DFT results

FeAl (Pm-3m, No. 221) by PBEsol+DMFT => largest local d moment surviving at long times in the paramagnet 0.587 Bohr magnetons, largest instantaneous d-shell magnetic moment 1.729 Bohr magnetons, QP mass enhancement 1.735